Ba₂SrIn₂As₄ (space group C2/m, no. 12), holes by r2SCAN + spin-orbit coupling (remark: The undoped crystal's own electrons and holes change the coefficient by 10 μV/K or more up to 10¹⁸ per cm³ at 600 K and up to 10¹⁹ at 900 K, and the second set's often at heavier doping and lower temperature too. Those values, of which some even have their sign reversed, hang on the gap, and on giving electrons and holes the same relaxation time. r2SCAN usually makes a gap too narrow. HSE06 gives these bands a gap of 0.73 eV) -> maximum power factor divided by relaxation time at 300 K 7.3 ×10¹⁰ W/(m K² s), maximum power factor divided by relaxation time at 600 K 20 ×10¹⁰ W/(m K² s), maximum power factor divided by relaxation time at 900 K 31 ×10¹⁰ W/(m K² s)
Ba₃P₄O₁₃ (space group P1̄, no. 2), electrons by r2SCAN + spin-orbit coupling -> maximum power factor divided by relaxation time at 300 K 2.9 ×10¹⁰ W/(m K² s), maximum power factor divided by relaxation time at 600 K 7.9 ×10¹⁰ W/(m K² s), maximum power factor divided by relaxation time at 900 K 13 ×10¹⁰ W/(m K² s)
Li₂CdSiO₄ (space group Pmn2₁, no. 31), holes by HSE06 + spin-orbit coupling -> maximum power factor divided by relaxation time at 300 K 24 ×10¹⁰ W/(m K² s), maximum power factor divided by relaxation time at 600 K 39 ×10¹⁰ W/(m K² s), maximum power factor divided by relaxation time at 900 K 40 ×10¹⁰ W/(m K² s)
Tl₂C₂O₄ (space group P2₁/c, no. 14), holes by r2SCAN + spin-orbit coupling -> maximum power factor divided by relaxation time at 300 K 19 ×10¹⁰ W/(m K² s), maximum power factor divided by relaxation time at 600 K 32 ×10¹⁰ W/(m K² s), maximum power factor divided by relaxation time at 900 K 36 ×10¹⁰ W/(m K² s)